Simulation summary

formula & symmetry & case & functional & remark & result & experiment \\
\hline
ZnAl$_2$SiAs$_4$ & No. 121 & temperature: 300 & Boltzmann equation in r²SCAN & - & mean lattice thermal conductivity in r2SCAN at 300 K 30.5 W/(m K); lattice thermal conductivity in its worst direction at 300 K by the Boltzmann equation in r2SCAN 30.40 W/(m K); ratio of the best direction's lattice thermal conductivity to the worst's at 300 K by the Boltzmann equation in r2SCAN 1.01; mean width of the phonons, as a share of their frequency, at 300 K by the Boltzmann equation in r2SCAN 0.42 %; share of the lattice thermal conductivity that is tunnelling between modes at 300 K by the Boltzmann equation in r2SCAN 0.32 % & - \\
Zn$_2$AsN$_3$ & No. 36 & temperature: 300 & Boltzmann equation in r²SCAN & - & mean lattice thermal conductivity in r2SCAN at 300 K 37.8 W/(m K); lattice thermal conductivity in its worst direction at 300 K by the Boltzmann equation in r2SCAN 35.86 W/(m K); ratio of the best direction's lattice thermal conductivity to the worst's at 300 K by the Boltzmann equation in r2SCAN 1.12; mean width of the phonons, as a share of their frequency, at 300 K by the Boltzmann equation in r2SCAN 1.01 %; share of the lattice thermal conductivity that is tunnelling between modes at 300 K by the Boltzmann equation in r2SCAN 0.57 % & - \\
In$_3$O$_3$N & No. 166 & temperature: 300 & Boltzmann equation in r²SCAN & - & mean lattice thermal conductivity in r2SCAN at 300 K 19.3 W/(m K); lattice thermal conductivity in its worst direction at 300 K by the Boltzmann equation in r2SCAN 18.68 W/(m K); ratio of the best direction's lattice thermal conductivity to the worst's at 300 K by the Boltzmann equation in r2SCAN 1.10; mean width of the phonons, as a share of their frequency, at 300 K by the Boltzmann equation in r2SCAN 1.47 %; share of the lattice thermal conductivity that is tunnelling between modes at 300 K by the Boltzmann equation in r2SCAN 1.56 % & - \\
RbIrTaO$_6$ & No. 44 & temperature: 300 & Boltzmann equation in r²SCAN & without scattering by spins & mean lattice thermal conductivity in r2SCAN at 300 K 1.71 W/(m K); lattice thermal conductivity in its worst direction at 300 K by the Boltzmann equation in r2SCAN 1.59 W/(m K); ratio of the best direction's lattice thermal conductivity to the worst's at 300 K by the Boltzmann equation in r2SCAN 1.15 & - \\
MgB2C2 & Cmce & temperature: 300 & Boltzmann equation in r²SCAN & - & mean lattice thermal conductivity in r2SCAN at 300 K 25.2 W/(m K); lattice thermal conductivity in its worst direction at 300 K by the Boltzmann equation in r2SCAN 10.74 W/(m K); ratio of the best direction's lattice thermal conductivity to the worst's at 300 K by the Boltzmann equation in r2SCAN 3.25; mean width of the phonons, as a share of their frequency, at 300 K by the Boltzmann equation in r2SCAN 0.75 %; share of the lattice thermal conductivity that is tunnelling between modes at 300 K by the Boltzmann equation in r2SCAN 7.29 % & - \\
cerium oxyselenide (Ce$_2$O$_2$Se) & No. 164 & temperature: 300 & Boltzmann equation in r²SCAN & without scattering by spins & mean lattice thermal conductivity in r2SCAN at 300 K 7.3 W/(m K); lattice thermal conductivity in its worst direction at 300 K by the Boltzmann equation in r2SCAN 7.04 W/(m K); ratio of the best direction's lattice thermal conductivity to the worst's at 300 K by the Boltzmann equation in r2SCAN 1.07 & - \\
GaGe$_2$Si$_4$As & No. 82 & temperature: 300 & Boltzmann equation in r²SCAN & - & mean lattice thermal conductivity in r2SCAN at 300 K 83.2 W/(m K); lattice thermal conductivity in its worst direction at 300 K by the Boltzmann equation in r2SCAN 76.87 W/(m K); ratio of the best direction's lattice thermal conductivity to the worst's at 300 K by the Boltzmann equation in r2SCAN 1.12; mean width of the phonons, as a share of their frequency, at 300 K by the Boltzmann equation in r2SCAN 0.23 %; share of the lattice thermal conductivity that is tunnelling between modes at 300 K by the Boltzmann equation in r2SCAN 0.18 % & - \\
Mg4Nb2WO12 & R-3 & temperature: 300 & Boltzmann equation in r²SCAN & - & mean lattice thermal conductivity in r2SCAN at 300 K 5.6 W/(m K); lattice thermal conductivity in its worst direction at 300 K by the Boltzmann equation in r2SCAN 5.58 W/(m K); ratio of the best direction's lattice thermal conductivity to the worst's at 300 K by the Boltzmann equation in r2SCAN 1.02; mean width of the phonons, as a share of their frequency, at 300 K by the Boltzmann equation in r2SCAN 2.01 %; share of the lattice thermal conductivity that is tunnelling between modes at 300 K by the Boltzmann equation in r2SCAN 11.03 % & - \\
ZnRh$_2$Se$_4$ & No. 227 & temperature: 300 & Boltzmann equation in r²SCAN & - & mean lattice thermal conductivity in r2SCAN at 300 K 14.0 W/(m K); lattice thermal conductivity in its worst direction at 300 K by the Boltzmann equation in r2SCAN 14.00 W/(m K); ratio of the best direction's lattice thermal conductivity to the worst's at 300 K by the Boltzmann equation in r2SCAN 1.00; mean width of the phonons, as a share of their frequency, at 300 K by the Boltzmann equation in r2SCAN 0.70 %; share of the lattice thermal conductivity that is tunnelling between modes at 300 K by the Boltzmann equation in r2SCAN 1.79 % & - \\
RbTlZnSiTe$_4$ & No. 15 & temperature: 300 & Boltzmann equation in r²SCAN & - & mean lattice thermal conductivity in r2SCAN at 300 K 0.23 W/(m K); lattice thermal conductivity in its worst direction at 300 K by the Boltzmann equation in r2SCAN 0.19 W/(m K); ratio of the best direction's lattice thermal conductivity to the worst's at 300 K by the Boltzmann equation in r2SCAN 1.48; mean width of the phonons, as a share of their frequency, at 300 K by the Boltzmann equation in r2SCAN 6.56 %; share of the lattice thermal conductivity that is tunnelling between modes at 300 K by the Boltzmann equation in r2SCAN 51.13 % & - \\
ZnS & P42/mnm & temperature: 300 & Boltzmann equation in r²SCAN & - & mean lattice thermal conductivity in r2SCAN at 300 K 16.7 W/(m K); lattice thermal conductivity in its worst direction at 300 K by the Boltzmann equation in r2SCAN 14.92 W/(m K); ratio of the best direction's lattice thermal conductivity to the worst's at 300 K by the Boltzmann equation in r2SCAN 1.37; mean width of the phonons, as a share of their frequency, at 300 K by the Boltzmann equation in r2SCAN 1.99 %; share of the lattice thermal conductivity that is tunnelling between modes at 300 K by the Boltzmann equation in r2SCAN 0.73 % & ZnS (zincblende, F-43m): thermal conductivity = 26.4 W/(m K) (273 K, mineral) \\
Cs$_2$PbSi & No. 88 & temperature: 300 & Boltzmann equation in r²SCAN & - & mean lattice thermal conductivity in r2SCAN at 300 K 0.22 W/(m K); lattice thermal conductivity in its worst direction at 300 K by the Boltzmann equation in r2SCAN 0.20 W/(m K); ratio of the best direction's lattice thermal conductivity to the worst's at 300 K by the Boltzmann equation in r2SCAN 1.12; mean width of the phonons, as a share of their frequency, at 300 K by the Boltzmann equation in r2SCAN 6.20 %; share of the lattice thermal conductivity that is tunnelling between modes at 300 K by the Boltzmann equation in r2SCAN 40.67 % & - \\
RuBeSi & No. 43 & temperature: 300 & Boltzmann equation in r²SCAN & - & mean lattice thermal conductivity in r2SCAN at 300 K 24.2 W/(m K); lattice thermal conductivity in its worst direction at 300 K by the Boltzmann equation in r2SCAN 20.67 W/(m K); ratio of the best direction's lattice thermal conductivity to the worst's at 300 K by the Boltzmann equation in r2SCAN 1.34; mean width of the phonons, as a share of their frequency, at 300 K by the Boltzmann equation in r2SCAN 0.65 %; share of the lattice thermal conductivity that is tunnelling between modes at 300 K by the Boltzmann equation in r2SCAN 0.94 % & - \\
aluminum arsenide (AlAs) & - & temperature: 300 & Boltzmann equation in r²SCAN & - & mean lattice thermal conductivity in r2SCAN at 300 K 102.1 W/(m K); lattice thermal conductivity in its worst direction at 300 K by the Boltzmann equation in r2SCAN 102.14 W/(m K); ratio of the best direction's lattice thermal conductivity to the worst's at 300 K by the Boltzmann equation in r2SCAN 1.00; mean width of the phonons, as a share of their frequency, at 300 K by the Boltzmann equation in r2SCAN 0.28 %; share of the lattice thermal conductivity that is tunnelling between modes at 300 K by the Boltzmann equation in r2SCAN 0.32 % & thermal conductivity = 0.8 W/(cm K) (zincblende) \\
PbThMo$_{10}$Re$_2$Se$_6$S$_{10}$ & No. 2 & temperature: 300 & Boltzmann equation in r²SCAN & - & mean lattice thermal conductivity in r2SCAN at 300 K 0.68 W/(m K); lattice thermal conductivity in its worst direction at 300 K by the Boltzmann equation in r2SCAN 0.56 W/(m K); ratio of the best direction's lattice thermal conductivity to the worst's at 300 K by the Boltzmann equation in r2SCAN 1.54; mean width of the phonons, as a share of their frequency, in r2SCAN at 300 K 2.1 %; share of the lattice thermal conductivity that is tunnelling between modes at 300 K by the Boltzmann equation in r2SCAN 21.59 % & - \\
ZnGaGeN$_3$ & No. 4 & temperature: 300 & Boltzmann equation in r²SCAN & - & mean lattice thermal conductivity in r2SCAN at 300 K 75.4 W/(m K); lattice thermal conductivity in its worst direction at 300 K by the Boltzmann equation in r2SCAN 71.74 W/(m K); ratio of the best direction's lattice thermal conductivity to the worst's at 300 K by the Boltzmann equation in r2SCAN 1.10; mean width of the phonons, as a share of their frequency, at 300 K by the Boltzmann equation in r2SCAN 0.52 %; share of the lattice thermal conductivity that is tunnelling between modes at 300 K by the Boltzmann equation in r2SCAN 0.46 % & - \\
MgRhIrS$_4$ & No. 74 & temperature: 300 & Boltzmann equation in r²SCAN & - & mean lattice thermal conductivity in r2SCAN at 300 K 23.8 W/(m K); lattice thermal conductivity in its worst direction at 300 K by the Boltzmann equation in r2SCAN 21.99 W/(m K); ratio of the best direction's lattice thermal conductivity to the worst's at 300 K by the Boltzmann equation in r2SCAN 1.22; mean width of the phonons, as a share of their frequency, at 300 K by the Boltzmann equation in r2SCAN 0.40 %; share of the lattice thermal conductivity that is tunnelling between modes at 300 K by the Boltzmann equation in r2SCAN 0.49 % & - \\
MgSe2 & Pnnm & temperature: 300 & Boltzmann equation in r²SCAN & - & mean lattice thermal conductivity in r2SCAN at 300 K 6.8 W/(m K); lattice thermal conductivity in its worst direction at 300 K by the Boltzmann equation in r2SCAN 5.24 W/(m K); ratio of the best direction's lattice thermal conductivity to the worst's at 300 K by the Boltzmann equation in r2SCAN 1.69; mean width of the phonons, as a share of their frequency, at 300 K by the Boltzmann equation in r2SCAN 1.65 %; share of the lattice thermal conductivity that is tunnelling between modes at 300 K by the Boltzmann equation in r2SCAN 1.44 % & - \\
PdIBr & No. 92 & temperature: 300 & Boltzmann equation in r²SCAN & - & mean lattice thermal conductivity in r2SCAN at 300 K 0.58 W/(m K); lattice thermal conductivity in its worst direction at 300 K by the Boltzmann equation in r2SCAN 0.56 W/(m K); ratio of the best direction's lattice thermal conductivity to the worst's at 300 K by the Boltzmann equation in r2SCAN 1.08; mean width of the phonons, as a share of their frequency, at 300 K by the Boltzmann equation in r2SCAN 1.85 %; share of the lattice thermal conductivity that is tunnelling between modes at 300 K by the Boltzmann equation in r2SCAN 12.27 % & - \\
Lu$_2$Pt$_2$O$_7$ & No. 227 & temperature: 300 & Boltzmann equation in r²SCAN & - & mean lattice thermal conductivity in r2SCAN at 300 K 15.0 W/(m K); lattice thermal conductivity in its worst direction at 300 K by the Boltzmann equation in r2SCAN 14.99 W/(m K); ratio of the best direction's lattice thermal conductivity to the worst's at 300 K by the Boltzmann equation in r2SCAN 1.00; mean width of the phonons, as a share of their frequency, at 300 K by the Boltzmann equation in r2SCAN 1.40 %; share of the lattice thermal conductivity that is tunnelling between modes at 300 K by the Boltzmann equation in r2SCAN 3.00 % & - \\
B4As3P & P-43m & temperature: 300 & Boltzmann equation in r²SCAN & - & mean lattice thermal conductivity in r2SCAN at 300 K 393.7 W/(m K); lattice thermal conductivity in its worst direction at 300 K by the Boltzmann equation in r2SCAN 393.73 W/(m K); ratio of the best direction's lattice thermal conductivity to the worst's at 300 K by the Boltzmann equation in r2SCAN 1.00; mean width of the phonons, as a share of their frequency, at 300 K by the Boltzmann equation in r2SCAN 0.10 %; share of the lattice thermal conductivity that is tunnelling between modes at 300 K by the Boltzmann equation in r2SCAN 0.14 % & - \\
SnGeO$_4$ & No. 65 & temperature: 300 & Boltzmann equation in r²SCAN & - & mean lattice thermal conductivity in r2SCAN at 300 K 32.6 W/(m K); lattice thermal conductivity in its worst direction at 300 K by the Boltzmann equation in r2SCAN 25.41 W/(m K); ratio of the best direction's lattice thermal conductivity to the worst's at 300 K by the Boltzmann equation in r2SCAN 1.48; mean width of the phonons, as a share of their frequency, at 300 K by the Boltzmann equation in r2SCAN 1.07 %; share of the lattice thermal conductivity that is tunnelling between modes at 300 K by the Boltzmann equation in r2SCAN 0.86 % & - \\
K$_2$SiS$_4$ & No. 2 & temperature: 300 & Boltzmann equation in r²SCAN & - & mean lattice thermal conductivity in r2SCAN at 300 K 0.61 W/(m K); lattice thermal conductivity in its worst direction at 300 K by the Boltzmann equation in r2SCAN 0.49 W/(m K); ratio of the best direction's lattice thermal conductivity to the worst's at 300 K by the Boltzmann equation in r2SCAN 1.47; mean width of the phonons, as a share of their frequency, at 300 K by the Boltzmann equation in r2SCAN 5.67 %; share of the lattice thermal conductivity that is tunnelling between modes at 300 K by the Boltzmann equation in r2SCAN 26.07 % & - \\
RbWSbO$_6$ & No. 46 & temperature: 300 & Boltzmann equation in r²SCAN & - & mean lattice thermal conductivity in r2SCAN at 300 K 2.06 W/(m K); lattice thermal conductivity in its worst direction at 300 K by the Boltzmann equation in r2SCAN 1.86 W/(m K); ratio of the best direction's lattice thermal conductivity to the worst's at 300 K by the Boltzmann equation in r2SCAN 1.30; mean width of the phonons, as a share of their frequency, in r2SCAN at 300 K 2.8 %; share of the lattice thermal conductivity that is tunnelling between modes at 300 K by the Boltzmann equation in r2SCAN 19.00 % & - \\